Simulation summary

According to r2SCAN meta-GGA, Hf3CN2 (P2/m, No. 10) has a cell length a of 5.581 Å, a unit-cell edge length b of 3.218 Å, a c-axis lattice parameter of 7.885 Å, a density of 13.50 g/cm3, a mean NN distance of 2.261 Å and a cell angle beta (conventional cell) of 90.05 °.

In experiments on ZrO2 (tetragonal, P42/nmc) at ambient pressure, a = 5.11 Å (face-centred fluorite-type cell) and the density is 6.1 g/cm³. At the GGA-PBEsol level, tetragonal zirconium oxide (at 6 GPa) shows a cell length a of 3.559 Å, a c-axis lattice parameter of 5.104 Å, a density of 6.330 g/cm3, a mean NN distance of 2.076 Å, a minimum first-shell distance around O of 2.076 Å and a longest O–neighbour distance in the first coordination sphere of 2.076 Å.

According to PBE+D3(BJ), PbSiN2 (P3m1) has a cell length a of 3.119 Å, a c-axis lattice parameter of 7.121 Å, a density of 7.290 g/cm3, a mean NN distance of 1.886 Å, a minimum first-shell distance around Pb of 2.244 Å and a longest Pb–neighbour distance in the first coordination sphere of 2.244 Å.

At the GGA-PBE level, FeCo3 (Pmm2) shows a cell length a of 2.513 Å, a unit-cell edge length b of 4.111 Å, a c-axis lattice parameter of 4.306 Å, a density of 8.684 g/cm3, a mean NN distance of 2.485 Å and a minimum first-shell distance around Fe of 2.491 Å.